First-principles data

At the LDA level, CaSnO₃ (calcium tin oxide) [P4/mbm] shows a mh* (harmonic average over directions) of 0.963 m_e.

At the SCAN level, NbV₂C [Cmcm] (remark: doubtful: it includes the strain energy of another functional's geometry) shows a formation energy of -0.43 eV per atom.